DFT results

Calculations on the In(101)/Zr-terminated SrZrO$_3$(010) interface with r2SCAN+rVV10 yield an interface spacing of 2.58 Å.
With r2SCAN+rVV10, we obtain for the Cr(110)/LiGaO$_2$(100) interface an interface spacing of 1.64 Å.
With r2SCAN+rVV10, we obtain for the Mo(110)/Sc$_2$Si$_2$O$_7$(111) interface an interface spacing of 1.52 Å.
Calculations on the Al(111)/Al-terminated LiAlO$_2$(101) interface with r2SCAN+rVV10 yield an interface spacing of 1.78 Å.